[r2SCAN on HSE06 geometries] alpha-Ge, (Vac(Ge)–N(Ge)) defect complex, at the measured lattice, charge -2, spin 1/2, about Cs symmetry, nucleus: Ge with 4 Ge at 2.45 to 2.47 Å, 4.28 Å from the atom with the most spin, mean of 2 alike (remark: probably depends on the cell's size; sensitive to the k-mesh; the isotropic part lacks core polarization): ⁷³Ge isotropic HF parameter a = -5.89 MHz, anisotropic ⁷³Ge hyperfine coupling constant b (A∥ = a + 2b) = -1.29 MHz
[HSE06 hybrid DFT] rutile GeO2 in P42/mnm, (Vac(O)–Al(Ge)) defect complex, charge 0, spin 1/2, about C2v symmetry, nucleus: Ge with 6 O at 1.87 to 1.91 Å, 3.42 Å from the atom with the most spin, mean of 4 alike (remark: this charge is never the stable one; the isotropic part lacks core polarization): ⁷³Ge isotropic HF parameter a = -12.3 MHz, anisotropic ⁷³Ge hyperfine coupling constant b (A∥ = a + 2b) = -0.30 MHz